DFT results

* half-Heusler BiMgLi: r2SCAN magnetic moment 0.00 μB per atom
* lithium vanadyl phosphate (LiVO(PO$_4$)) (No. 1): r2SCAN+U magnetic moment 0.00 μB per atom
* Sc2ZrCl4 (Cm): r2SCAN magnetic moment 0.00 μB per atom
* Co$_4$MnTh (No. 194): r2SCAN magnetic moment 1.50 μB per atom
* VTi$_2$KO$_6$ (No. 2): r2SCAN+rVV10 magnetic moment 0.00 μB per atom
* K2MgIrO6 (Fm-3m): PBE magnetic moment 0.00 μB per atom
* KNaV2Cl6 (P312): r2SCAN+U (remark: the magnetic order is undecided) magnetic moment 0.60 μB per atom
* Bi$_2$LiSbO$_6$ (No. 146): r2SCANh magnetic moment 0.00 μB per atom
* Hf2Ti2Ag3 (I4/mmm): r2SCAN magnetic moment 0.00 μB per atom
* PCl$_5$SO$_3$ (No. 146): r2SCAN+D4 magnetic moment 0.00 μB per atom
* Ga$_2$ZnSiN$_4$ (No. 82): HSEsol magnetic moment 0.00 μB per atom
* SnIr$_2$Hf$_2$Te (No. 122): PBE magnetic moment 0.00 μB per atom